First-principles data

Crystal  Space group  Case  Theory  Remark  Result
RaMg₂S₃(010) surface  Immm, no. 71  7.8 Å thin film  DFT (PBEsol)  -  electron affinity χ 2.73 eV
ScGeTe₄  Cmc2₁, no. 36  freestanding sheet, 2-layer stack  r2SCAN+rVV10  -  vacuum work function 5.12 eV
AlB2-type MgB₂  -  point defect Mo_Mg, 1/8 substitution  r2SCAN+rVV10  doubtful: it includes the strain energy of another functional's geometry  energy of substitution -0.60 eV
Mg₂STe  R3m, no. 160  -  HISS+SOC  -  computed minimum direct band gap 2.390 eV
Cs2SrMgBi2  P-4m2  neutral Cs-on-Sr antisite, 24-atom cell  DD-r2SCANH  -  computed maximum bandgap in the neighbourhood of the Fermi energy 0.518 eV; computed gap between the highest occupied and lowest unoccupied levels 0.000 eV; total magnetization of the cell 1 μB; largest atomic spin magnetic moment 0.158 μB
WMo₃S₂Te₆  Pmm2, no. 25  point defect S_Te⁰ (site 1 of 3), 24 atoms per supercell  r2SCAN+rVV10  -  computed maximum bandgap in the neighbourhood of the Fermi energy 0.629 eV; computed gap between the highest occupied and lowest unoccupied levels 0.629 eV
V₃Mn₂Al₂  R3̄m, no. 166  -  DFT (PBEsol)  -  density of states within about 0.4 eV of the Fermi energy 0.783 states/eV per atom; spin polarisation of the electronic states near the Fermi level -20.87 %; largest atomic spin magnetic moment 0.707 μB
Fe₂Pt₄Ni₃(110) surface  C2/m, no. 12  10.2 Å thin film  r2SCAN meta-GGA  -  net magnetic moment μ 1.19 μB per atom
TaNb2  -  (001) film, about 10 Å thick, with Hf for the outermost Nb  HSE06 hybrid DFT  -  vacuum work function 3.37 eV
Ni₈Al  I4/mmm, no. 139  -  optPBE-vdW  -  density of states within about 0.2 eV of the Fermi energy 1.297 states/eV per atom; spin polarisation of the electronic states near the Fermi level -52.66 %; largest atomic spin magnetic moment 0.380 μB
PbSnSSe  Cm, no. 8  point defect P_S (site 1 of 2), 1/9 substitution  MACE-MPA-0 (machine-learned potential)  -  energy of substitution 1.21 eV
CsRb3Sc4S8  R3m  -  MACE-MPA-0 (machine-learned potential)  -  bulk modulus 45 GPa
Sr3Sb2S4Te2  R-3m  neutral Te interstitial, 33-atom cell  r2SCAN+D3(BJ)  -  computed maximum bandgap in the neighbourhood of the Fermi energy 0.832 eV; computed gap between the highest occupied and lowest unoccupied levels 0.832 eV
LuTaO₄  P2₁/c, no. 14  point defect Taᵢ⁰, 48-atom supercell, elemental reference states  DFT (PBEsol)  -  defect formation enthalpy ΔHf 4.69 eV
In6GaAlN8  Cm  neutral N vacancy (site 4 of 8), 32-atom cell  DFT (PBEsol)  doubtful  total magnetization of the cell 0.098 μB; largest atomic spin magnetic moment 0.005 μB
RbLiZnO2  I-4m2  (100) surface, 5.2 Å film  HISS  -  valence band maximum below the vacuum level 4.79 eV